{"compound": "Si(100)-(2×1), with one H on each dimer atom, carrying the product of Ru(PhEt)(Et-chd) → Ru(PhEt)* + Et-chd", "system": "H2 adsorbed, 1.18 nm² cell", "method": "ωB97M-V//r2SCAN+rVV10", "remark": "not checked against measurements; the precursor's own reaction is doubtful", "energy of molecular adsorption, with negative values meaning bound [eV]": -0.12}
{"compound": "amorphous MoO3 with 4.1 OH per nm² (a model of molybdenum's native oxide)", "system": "H2 adsorbed on a full inhibitor layer of 3-hexyne (bound by hexyne + H* → C6H11*; 2.7 per nm²), 1.46 nm² cell", "method": "rev-vdW-DF2//r2SCAN+rVV10", "remark": "r2SCAN+rVV10 missed its lab check on layers' densities and losses; one patch of a glass that a learned potential made", "energy of molecular adsorption, with negative values meaning bound [eV]": -0.09}
{"compound": "clean Cu(111) surface", "system": "tris(acetylacetonato)rhodium adsorbed, 1.48 nm² cell", "method": "optB88-vdW//r2SCAN+rVV10", "remark": "not checked against measurements; a lower, reacted state exists", "energy of molecular adsorption, with negative values meaning bound [eV]": -0.80}
{"compound": "methylated amorphous SiO2 (a model of SiOCH), with 2.8 Si-CH3 and 1.4 OH per nm²", "system": "H2 adsorbed on a full inhibitor layer of butyltrihydroxysilane (bound by Si(nBu)(OH)3 → SiC4H11O3* + H*; 2.8 per nm²), 1.45 nm² cell", "method": "optB88-vdW//r2SCAN+rVV10", "remark": "r2SCAN+rVV10 missed its lab check on layers' densities and losses; one patch of a glass that a learned potential made; the slab may have a lower form", "energy of molecular adsorption, with negative values meaning bound [eV]": -0.12}
{"compound": "clean W(110) surface", "system": "triethylaluminium adsorbed on a full inhibitor layer of butanethiol (bound by BuSH → C4H9S* + ½ H2; 6.1 per nm²), less one molecule per cell,, 1.48 nm² cell", "method": "rev-vdW-DF2//r2SCAN+rVV10", "remark": "not checked against measurements; its electronic state is in doubt; the reference layer relaxed to a lower form", "energy of molecular adsorption, with negative values meaning bound [eV]": -0.51}
{"compound": "a-HfO2 (6.7 OH/nm²)", "system": "MoCl5 adsorbed on a full inhibitor layer of trimethoxy(propyl)silane (bound by Si(nPr)(OMe)3 + H* → SiC5H13O2* + CH4O; 2.5 per nm²), 1.19 nm² cell", "method": "r2SCAN+rVV10", "remark": "not checked against measurements; one patch of a glass that a learned potential made", "energy of molecular adsorption, with negative values meaning bound [eV]": -0.65}
{"compound": "TiN(111) covered by a complete O layer continuing the N sublattice, with H on one third of the O atoms", "system": "H2O adsorbed on a full inhibitor layer of trimethoxy(propyl)silane (bound by Si(nPr)(OMe)3 + H* → SiC5H13O2* + CH4O; 1.8 per nm²), 1.62 nm² cell", "method": "optB88-vdW//r2SCAN+rVV10", "remark": "r2SCAN+rVV10 missed its lab check on layers' densities and losses", "energy of molecular adsorption, with negative values meaning bound [eV]": -0.71}
{"compound": "amorphous WO3 with 4.1 OH/nm² (model of the native oxide on W)", "system": "MoO2Cl2 adsorbed on a full inhibitor layer of butylphosphonic acid (bound by BuPO3H2 + OH* → PC4H10O3* + H2O; 1.4 per nm²), less one molecule per cell,, 1.46 nm² cell", "method": "optB88-vdW//r2SCAN+rVV10", "remark": "not checked against measurements; one patch of a glass that a learned potential made", "energy of molecular adsorption, with negative values meaning bound [eV]": -0.87}
{"compound": "clean Ru(0001) surface", "system": "H2 adsorbed on a full inhibitor layer of methanethiol (bound by MeSH → CH3S* + ½ H2; 6.3 per nm²), 1.57 nm² cell", "method": "r2SCAN+rVV10", "remark": "this method missed its lab check on layers' densities and losses", "energy of molecular adsorption, with negative values meaning bound [eV]": -0.09}
{"compound": "hydroxylated (0001) surface of hexagonal La2O3 with 10.0 OH groups per nm²", "system": "MoO2Cl2 adsorbed on a full inhibitor layer of butanethiol (bound by BuSH + OH* → C4H9S* + H2O; 5.8 per nm²), less one molecule per cell,, 1.20 nm² cell", "method": "HSE06-D3(BJ)//r2SCAN+rVV10", "remark": "not checked against measurements; the slab has a lower form; the surface has many forms, and lower ones may exist", "energy of molecular adsorption, with negative values meaning bound [eV]": -0.65}
{"compound": "a-Al2O3 (7.2 OH/nm²)", "system": "GaCl3 adsorbed on a full inhibitor layer of aniline (bound by aniline + OH* → C6H6N* + H2O; 4.5 per nm²), 1.11 nm² cell", "method": "rev-vdW-DF2//r2SCAN+rVV10", "remark": "not checked against measurements; one patch of a glass that a learned potential made; the slab has a lower form", "energy of molecular adsorption, with negative values meaning bound [eV]": -0.49}
{"compound": "amorphous Si3N4 with 4.3 NH2 and 4.3 NH per nm²", "system": "bis(1-dimethylamino-2-propoxo)copper adsorbed, 2.33 nm² cell", "method": "rev-vdW-DF2//r2SCAN+rVV10", "remark": "not checked against measurements; one patch of a glass that a learned potential made; the slab has a lower form", "energy of molecular adsorption, with negative values meaning bound [eV]": -1.16}
{"compound": "clean Mo(110) surface", "system": "MoF6 adsorbed on a full inhibitor layer of 3-hexyne (bound by hexyne → C6H9* + ½ H2; 3.3 per nm²), less one molecule per cell,, 1.54 nm² cell", "method": "rev-vdW-DF2//r2SCAN+rVV10", "remark": "not checked against measurements", "energy of molecular adsorption, with negative values meaning bound [eV]": -2.66}
{"compound": "bare Co(0001)", "system": "tetrakis(dimethylamido)hafnium adsorbed on a full inhibitor layer of butylphosphonic acid (bound by BuPO3H2 → PC4H10O3* + ½ H2; 5.4 per nm²), 1.47 nm² cell", "method": "optB88-vdW//r2SCAN+rVV10", "remark": "not checked against measurements", "energy of molecular adsorption, with negative values meaning bound [eV]": -0.77}